Simulation summary

## single Ir adatom on bare W-terminated WC(0001)
rev-vdW-DF2 results
remark: the same calculation in r2SCAN+rVV10 missed its lab check on barriers
lowest hopping diffusion barrier: 0.817 eV

## zero-bias junction of FE Hf$_{0.5}$Zr$_{0.5}$O$_{2}$(001) (Pca2_1) with Ti-terminated TiN(111) on both sides, 8 cation layers thick, ordered alloy, rock-salt TiN strained to match the film, abrupt interfaces, single domain, polarization referenced to cubic fluorite, 1/2 extra O per outermost cation at the top interface, polarization pointing toward that interface
PBEsol with a finer k-mesh on r²SCAN+rVV10 geometries results
remark: not checked against measurements; the reference film became distorted at an interface; includes any change in the interface's reconstruction
uncorrected reaction energy for adding oxygen to the stoichiometric interface from O$_{2}$ at 0 K: -5.07 eV per O added

## TiN [Fm-3m], in biaxial tension in (111), equal strains in the plane, free along its normal
r²SCAN results
remark: past the first instability in r2SCAN
strain along the plane normal under 10% biaxial strain: -5.7 %
strain along the plane normal under 12% biaxial strain: -6.9 %
strain along the plane normal under 14% biaxial strain: -8.2 %
strain along the plane normal under 16% biaxial strain: -9.7 %
strain along the plane normal under 18% biaxial strain: -11.9 %
strain along the plane normal under 19% biaxial strain: -13.4 %

## tetragonal ZrH$_{2}$, r2SCAN-relaxed structure
r²SCAN results
ballistic-limit conductance per cross-sectional area, current crossing the (001) plane: 0.398 ×10¹⁵ S/m²
ballistic-limit conductance per cross-sectional area, current crossing the (100) plane: 0.386 ×10¹⁵ S/m²
ballistic-limit conductance per cross-sectional area, current crossing the (110) plane: 0.369 ×10¹⁵ S/m²
ballistic-limit conductance per cross-sectional area, current crossing the (101) plane: 0.391 ×10¹⁵ S/m²
ballistic-limit conductance per cross-sectional area, current crossing the (111) plane: 0.384 ×10¹⁵ S/m²

## CCCCC/δ-Ni$_{2}$Si(100) (Ni-terminated, axes b < a < c)
rev-vdW-DF2 results
minimum bond length from adsorbed-species carbon to surface silicon: 1.84 Å
minimum bond length from adsorbed-species carbon to surface nickel: 2.01 Å
longest C–C bond in the adsorbed species: 1.32 Å

## clean Si(001)-2×1 with rebonded SB steps, reaction GeH4(g) → GeH3* + H* (dissociative adsorption) at two neighbouring rebonded atoms at a step's foot (bare Si and bare Si), 4.73 nm² cell
r²SCAN+rVV10 results
remark: other bonds change too; the steps were kept buckled, though a level form with spins is lower in some methods
ZPE(TS) − ZPE(adsorbed state): -0.04 eV
change in zero-point energy on adsorption, before reaction: 0.03 eV

## SiH$_{2}$Cl/Mo(111) adsorption system
rev-vdW-DF2 results
remark: this method missed its lab check
energy of formation from SiH$_{4}$(g), HCl(g) and H$_{2}$(g): -3.64 eV

## tin–thallium neutral-atom pair in isolation, lowest potential curve found, separated-atom asymptote set to zero
scalar-relativistic PBE0 results
remark: not checked against measurements
potential energy of interaction with the atoms 0.9 Å apart: 543.3 eV
potential energy of interaction with the atoms 1 Å apart: 347.1 eV
potential energy of interaction with the atoms 1.1 Å apart: 223.9 eV

## AlMe3 adsorbed on amorphous Si2N2O with 1.7 NH2, 3.4 OH and 3.4 NH per nm², non-dissociative adsorption, θ = 0.85 nm⁻²
r²SCAN+rVV10 results
remark: one small patch, and a learned potential made the glass; the surface is metastable, as it has a lower form
deformation energy of the surface: 0.37 eV
adsorbate strain energy (distortion/interaction analysis): 0.34 eV
interaction energy of adsorbate and substrate frozen in their adsorbed geometries: -2.14 eV
nonlocal dispersion component of E$_{ads}$: -0.36 eV

## scission of SiF$_{3}$I* into SiF$_{3}$* and I* on the (011) face of IrSi terminated by Si (axes b < a < c)
r²SCAN+rVV10//rev-vdW-DF2 results
remark: not checked against measurements
surface reaction energy ΔE, each adsorbate in its own cell: -1.90 eV

## reaction WO$_{2}$I(g) → WOI(g) + O(g)
CCSD(T)//ωB97X-D3(BJ) results
remark: not checked against measurements; some of this molecule's thresholds have a large triples correction
BDE(0 K): 7.12 eV

## amorphous InGaZnO4 of low density (5.24 g/cm³), O atom (bonded to 2 Ga and 1 Zn; to 1 In, 2 Ga and 1 Zn without the defect; 3.40 Å from the defect) at an O vacancy (charge +2; the missing O was bonded to 1 In and 2 Ga; nearest metals Ga at 1.9 Å, Ga at 2.0 Å, In at 2.6 Å, In at 3.0 Å and Zn at 3.5 Å)
LAK on r²SCAN geometries results
remark: such values missed their lab check; a learned potential made the glass
¹⁷O quadrupole coupling C_Q (eQV_zz/h): 4.34 MHz